First-principles data

| Formula | Space group | Case | Theory | Remark | Surface formation energy [J/m²] |
|---|---|---|---|---|---|
| monoclinic VNbO4(001) | C2/m, #12 | 12.5 Å thick | PET-OMat-S (machine-learned potential) | - | 0.65 |
| Mg4ZnSn3 | P4/mmm | (110) surface, 4.5 Å film | GGA-PBEsol | - | 0.64 |
| monoclinic Ti2Nb3N5(001) | C2/m, #12 | 19.4 Å thick | HSE | doubtful: it includes the strain energy of another functional's geometry | 1.79 |
| cubic Bi2Pd(110) | Fm-3m, #225 | 9.5 Å thick | PET-MAD-S 1.6 (machine-learned potential) | - | 0.45 |